Simulation summary

Within r²SCAN+rVV10 with HSE06 band edges, the cubic niobium nitride (100)/tetragonal BST50(100) [perovskite (110)] interface (remark: this method failed a lab check: a barrier's change between two metals on one substrate) is found to have an n-type SBH of 0.0300 eV and a p-type SBH of 3.28 eV.

Within r²SCAN+rVV10 with HSE06 band edges, the cubic LaMg3(111)/monoclinic lanthanum oxyorthosilicate (010) interface (remark: this method failed a lab check: a barrier's change between two metals on one substrate) is found to have an n-type SBH of 1.38 eV and a p-type SBH of 4.86 eV.

Within r²SCAN+rVV10 with HSE06 band edges, the tetragonal Hf3Si2(111)/cubic yttrium platinum antimonide (110) interface (remark: this method failed a lab check: a barrier's change between two metals on one substrate) is found to have an n-type SBH of 0.669 eV and a p-type SBH of -0.0264 eV.

Within r²SCAN+rVV10 with HSE06 band edges, the cubic silver(100)/tetragonal strontium disulfide (112) interface (remark: this method failed a lab check: a barrier's change between two metals on one substrate) is found to have an n-type SBH of 1.27 eV and a p-type SBH of 1.10 eV.

the orthorhombic vanadium monoboride (010)/orthorhombic Ba2ZnAs2(010) interface was studied in r²SCAN+rVV10 with HSE06 band edges (remark: this method failed a lab check: a barrier's change between two metals on one substrate), where its n-type SBH equals 0.117 eV and its p-type SBH equals 0.999 eV.

I4/m Ta4N5(001) on Fm-3m KCl(100) was studied in r²SCAN+rVV10 with HSE06 band edges (remark: this method failed a lab check: a barrier's change between two metals on one substrate), where its n-type SBH equals 1.42 eV and its p-type SBH equals 5.17 eV.

Within r²SCAN+rVV10 with HSE06 band edges, the cubic iridium(111)/monoclinic zinc metasilicate (100) interface (remark: this method failed a lab check: a barrier's change between two metals on one substrate) is found to have an n-type SBH of 3.03 eV and a p-type SBH of 2.52 eV.

Within r²SCAN with HSE06 band edges, PdGe on CdSe(0001) (remark: this method failed a lab check: a barrier's change between two contacts on one III–V crystal; this method failed a lab check: a barrier's change between two nitrides or other such compounds on Si or Ge) is found to have an n-type SBH of 0.0183 eV and a p-type SBH of 1.40 eV.

Fm-3m Ag(111) on Pmc21 ScAlN2(110) [wurtzite (10-10)], fit 4 was studied in r²SCAN+rVV10 with HSE06 band edges (remark: this method failed a lab check: a barrier's change between two metals on one substrate), where its n-type SBH equals 2.20 eV and its p-type SBH equals 2.01 eV.

Within r²SCAN+rVV10 with HSE06 band edges, Fm-3m Ag(100) on P4/nmm NdSF(001) (remark: this method failed a lab check: a barrier's change between two metals on one substrate; 4f levels left out) is found to have an n-type SBH of -0.0333 eV and a p-type SBH of 2.09 eV.

the cubic nickel(110)/cubic cesium chloride (110) interface, coincidence cell 2 was studied in r²SCAN+rVV10 with HSE06 band edges (remark: this method failed a lab check: a barrier's change between two metals on one substrate), where its n-type SBH equals 2.23 eV and its p-type SBH equals 4.36 eV.

Within r²SCAN+rVV10 with HSE06 band edges, the orthorhombic scandium digermanide (010)/rhombohedral magnesium cyanamide (01-12) interface (remark: this method failed a lab check: a barrier's change between two metals on one substrate) is found to have an n-type SBH of 0.970 eV and a p-type SBH of 4.06 eV.

iridium monosilicide/gallium arsenide (100) was studied in r²SCAN with HSE06 band edges (remark: this method failed a lab check: a barrier's change between two contacts on one III–V crystal; this method failed a lab check: a barrier's change between two nitrides or other such compounds on Si or Ge), where its n-type SBH equals 0.694 eV and its p-type SBH equals 0.532 eV.

Within r²SCAN+rVV10 with HSE06 band edges, the hexagonal magnesium(0001)/cubic sodium telluride (111) interface (remark: this method failed a lab check: a barrier's change between two metals on one substrate) is found to have an n-type SBH of 1.04 eV and a p-type SBH of 1.68 eV.

Within r²SCAN+rVV10 with HSE06 band edges, the cubic TiRu(110)/cubic zinc telluride (110) interface (remark: this method failed a lab check: a barrier's change between two metals on one substrate) is found to have an n-type SBH of 0.391 eV and a p-type SBH of 1.64 eV.

the cubic TmMg(100)/tetragonal copper zinc germanium sulfide (001) interface was studied in r²SCAN+rVV10 with HSE06 band edges (remark: this method failed a lab check: a barrier's change between two metals on one substrate; 4f levels left out), where its n-type SBH equals 0.718 eV and its p-type SBH equals 0.943 eV.

the cubic copper(111)/orthorhombic tetraindium tritelluride (010) interface was studied in r²SCAN+rVV10 with HSE06 band edges (remark: this method failed a lab check: a barrier's change between two metals on one substrate), where its n-type SBH equals 0.130 eV and its p-type SBH equals 0.336 eV.

Within r²SCAN+rVV10 with HSE06 band edges, the hexagonal PtSb(10-10)/monoclinic tantalum pentoxide (110) interface (remark: this method failed a lab check: a barrier's change between two metals on one substrate) is found to have an n-type SBH of 1.76 eV and a p-type SBH of 2.93 eV.

Within r²SCAN+rVV10 with HSE06 band edges, the tungsten(110) [Im-3m]/orthorhombic bismuth sulfide (100) interface (remark: this method failed a lab check: a barrier's change between two metals on one substrate) is found to have an n-type SBH of 0.533 eV and a p-type SBH of 1.09 eV.

Within r²SCAN+rVV10 with HSE06 band edges, the graphite/ML zirconium diselenide junction (remark: this method failed a lab check: a barrier's change between two contacts, against spectra) is found to have an n-type SBH of 0.224 eV and a p-type SBH of 0.818 eV.

Within r²SCAN with HSE06 band edges, potassium/InGaP2(001) (remark: this method failed a lab check: a barrier's change between two contacts on one III–V crystal; this method failed a lab check: a barrier's change between two nitrides or other such compounds on Si or Ge) is found to have an n-type SBH of 0.264 eV and a p-type SBH of 1.47 eV.

Within r²SCAN+rVV10 with HSE06 band edges, the titanium(0001)/ML germanium monosulfide junction (remark: the sheet didn't stay whole; this method failed a lab check: a barrier's change between two contacts, against spectra) is found to have an n-type SBH of 1.39 eV and a p-type SBH of 1.01 eV.

the hexagonal carbon(0001)/cubic lithium iodide (100) interface was studied in r²SCAN+rVV10 with HSE06 band edges (remark: this method failed a lab check: a barrier's change between two metals on one substrate), where its n-type SBH equals 3.22 eV and its p-type SBH equals 1.75 eV.

Within r²SCAN with HSE06 band edges, ReSi on Si(001) is found to have an n-type SBH of 0.659 eV and a p-type SBH of 0.460 eV.